Compound & Symmetry & System & Functional & Remark & Result \\
\hline
TiNi3GeSi3 & Pm & - & PET-OMat-S (machine-learned potential) & doubtful: it relaxed to a cell whose proportions differ from the given one's by over 8% & formation energy -0.34 eV per atom \\
Sr2TiFeO6 & Fm-3m & with the lattice vectors of Sr2RuFeO6 & DFT (r2SCAN) & - & magnetic moment 0.40 μB per atom \\
GaAlSe3 & C2/m & -1% biaxial strain in the (001) plane & PET-OMat-S (machine-learned potential) & - & energy relative to the unstrained cell 1.738 meV/atom; mean in-plane stress, positive in tension -1.250 GPa \\
HfZrN2 & P4/mmm & (001)-plane biaxial strain: -3%, cell clamped out of plane & DFT-LDA & - & density of states within about 0.2 eV of the Fermi level 0.280 states/eV per atom; mean Fermi velocity 10.73 10⁵ m/s; energy relative to the unstrained cell 55.37 meV/atom; mean in-plane stress, positive in tension -27.73 GPa \\
Ba2FeVO6 & Pmm2 & biaxially strained by -4.5% in the (100) plane & DFT (PBEsol) & doubtful & energy relative to the unstrained cell 25.29 meV/atom \\
As & Cmce & P = 1 GPa & PBE+D3(BJ) & - & lowest optical phonon at the zone centre (negative if imaginary) -32.65 cm⁻¹ \\
AgCrTe2 & R3m & +3% biaxial strain in the (0001) plane & DFT-LDA & - & largest spin moment on one atom 3.509 μB; energy relative to the unstrained cell 9.437 meV/atom; mean in-plane stress, positive in tension 2.007 GPa \\
Al2AsSb & P3m1 & - & DFT-LDA & doubtful: the gap is so narrow that the bands may be inverted & electron effective mass 0.09 electron masses \\